MgPtSi (Pnma) by DFT-r2SCAN => mean ε2 of the transitions between bands from 800 to 2500 nm 39.0, mean absorption of a small sphere in water from 700 to 1350 nm 4.3 μm² per μm³, mean absorption of a small sphere in water from 400 to 700 nm 21.5 μm² per μm³
CdBi$_2$O (P2/m), wavelength: 633, thickness: 10 by DFT-r2SCAN => mean ε2 of the transitions between bands from 800 to 2500 nm 49.4
Ca5Sm2Rh (R-3m) by DFT-r2SCAN => mean ε2 of the transitions between bands from 800 to 2500 nm 18.8, mean absorption of a small sphere in water from 700 to 1350 nm 8.8 μm² per μm³, mean absorption of a small sphere in water from 400 to 700 nm 42.3 μm² per μm³
Ta$_2$Zn$_3$Al$_{14}$Ge (P2$_1$/m) by DFT-r2SCAN => mean ε2 of the transitions between bands from 800 to 2500 nm 93.8, mean absorption of a small sphere in water from 700 to 1350 nm 2.0 μm² per μm³, mean absorption of a small sphere in water from 400 to 700 nm 7.3 μm² per μm³
Pr2ZnSb4 (P-4m2) by DFT-r2SCAN => mean ε2 of the transitions between bands from 800 to 2500 nm 14.3, mean absorption of a small sphere in water from 700 to 1350 nm 7.7 μm² per μm³, mean absorption of a small sphere in water from 400 to 700 nm 13.2 μm² per μm³
Ca$_3$LaIr (Cmcm) by DFT-r2SCAN => mean ε2 of the transitions between bands from 800 to 2500 nm 25.9, mean absorption of a small sphere in water from 700 to 1350 nm 8.6 μm² per μm³, mean absorption of a small sphere in water from 400 to 700 nm 32.5 μm² per μm³
ZnSc6S4 (Cmcm) by DFT-r2SCAN => mean ε2 of the transitions between bands from 800 to 2500 nm 31.8, mean absorption of a small sphere in water from 700 to 1350 nm 7.0 μm² per μm³, mean absorption of a small sphere in water from 400 to 700 nm 31.3 μm² per μm³
Sn$_3$S$_4$ (Pm$\bar{3}$m) by r²SCAN+rVV10 => mean ε2 of the transitions between bands from 800 to 2500 nm 5.3, mean absorption of a small sphere in water from 700 to 1350 nm 15.1 μm² per μm³, mean absorption of a small sphere in water from 400 to 700 nm 8.8 μm² per μm³
BaHf$_2$N$_3$ (P$\bar{3}$m1) by DFT-r2SCAN => mean ε2 of the transitions between bands from 800 to 2500 nm 9.8, mean absorption of a small sphere in water from 700 to 1350 nm 25.0 μm² per μm³, mean absorption of a small sphere in water from 400 to 700 nm 9.4 μm² per μm³
Hf$_2$Ir (Fd$\bar{3}$m) by DFT-r2SCAN => mean ε2 of the transitions between bands from 800 to 2500 nm 35.0, mean absorption of a small sphere in water from 700 to 1350 nm 4.1 μm² per μm³, mean absorption of a small sphere in water from 400 to 700 nm 11.0 μm² per μm³
TiW$_2$Os (F$\bar{4}$3m) by DFT-r2SCAN => mean ε2 of the transitions between bands from 800 to 2500 nm 59.0, mean absorption of a small sphere in water from 700 to 1350 nm 2.0 μm² per μm³, mean absorption of a small sphere in water from 400 to 700 nm 9.9 μm² per μm³
ZrPtBe (Pnma) by DFT-r2SCAN => mean ε2 of the transitions between bands from 800 to 2500 nm 35.8, mean absorption of a small sphere in water from 700 to 1350 nm 5.0 μm² per μm³, mean absorption of a small sphere in water from 400 to 700 nm 16.2 μm² per μm³
Zr$_2$CN (R$\bar{3}$m) by DFT-r2SCAN => mean ε2 of the transitions between bands from 800 to 2500 nm 2.3, mean absorption of a small sphere in water from 700 to 1350 nm 12.5 μm² per μm³, mean absorption of a small sphere in water from 400 to 700 nm 22.8 μm² per μm³
Ta$_2$Ni$_3$Si Laves phase by DFT-r2SCAN => mean ε2 of the transitions between bands from 800 to 2500 nm 41.9, mean absorption of a small sphere in water from 700 to 1350 nm 3.8 μm² per μm³, mean absorption of a small sphere in water from 400 to 700 nm 13.1 μm² per μm³
Rh$_2$Ir (P6$_3$/mmc) by DFT-r2SCAN => mean ε2 of the transitions between bands from 800 to 2500 nm 93.6, mean absorption of a small sphere in water from 700 to 1350 nm 1.4 μm² per μm³, mean absorption of a small sphere in water from 400 to 700 nm 6.7 μm² per μm³
Zr13Re2 (I4/m) by DFT-r2SCAN => mean ε2 of the transitions between bands from 800 to 2500 nm 51.3, mean absorption of a small sphere in water from 700 to 1350 nm 4.9 μm² per μm³, mean absorption of a small sphere in water from 400 to 700 nm 12.9 μm² per μm³
AgAl$_5$ (P6$_3$/mmc) by DFT-r2SCAN => mean ε2 of the transitions between bands from 800 to 2500 nm 114.0, mean absorption of a small sphere in water from 700 to 1350 nm 1.1 μm² per μm³, mean absorption of a small sphere in water from 400 to 700 nm 3.9 μm² per μm³
Nb$_5$Se$_4$ (I4/m) by DFT-r2SCAN => mean ε2 of the transitions between bands from 800 to 2500 nm 38.1, mean absorption of a small sphere in water from 700 to 1350 nm 5.9 μm² per μm³, mean absorption of a small sphere in water from 400 to 700 nm 15.3 μm² per μm³
Na5Sb (Pmmn) by DFT-r2SCAN => mean ε2 of the transitions between bands from 800 to 2500 nm 14.4, mean absorption of a small sphere in water from 700 to 1350 nm 10.4 μm² per μm³, mean absorption of a small sphere in water from 400 to 700 nm 29.0 μm² per μm³
La$_2$Cd$_{17}$ (R$\bar{3}$m) by DFT-r2SCAN => mean ε2 of the transitions between bands from 800 to 2500 nm 55.1, mean absorption of a small sphere in water from 700 to 1350 nm 3.4 μm² per μm³, mean absorption of a small sphere in water from 400 to 700 nm 12.0 μm² per μm³
Ca6LaPt3 (P63mc) by DFT-r2SCAN => mean ε2 of the transitions between bands from 800 to 2500 nm 34.6, mean absorption of a small sphere in water from 700 to 1350 nm 6.0 μm² per μm³, mean absorption of a small sphere in water from 400 to 700 nm 38.4 μm² per μm³
CaF2-type CoSi$_2$ by DFT-r2SCAN => mean ε2 of the transitions between bands from 800 to 2500 nm 13.9, mean absorption of a small sphere in water from 700 to 1350 nm 12.0 μm² per μm³, mean absorption of a small sphere in water from 400 to 700 nm 15.9 μm² per μm³
ScTa$_3$C$_4$ (Pm$\bar{3}$m) by DFT-r2SCAN => mean ε2 of the transitions between bands from 800 to 2500 nm 10.3, mean absorption of a small sphere in water from 700 to 1350 nm 10.8 μm² per μm³, mean absorption of a small sphere in water from 400 to 700 nm 16.6 μm² per μm³
ZnAl$_2$ (P4/nmm) by r²SCAN+rVV10 => mean ε2 of the transitions between bands from 800 to 2500 nm 40.6, mean absorption of a small sphere in water from 700 to 1350 nm 1.1 μm² per μm³, mean absorption of a small sphere in water from 400 to 700 nm 3.7 μm² per μm³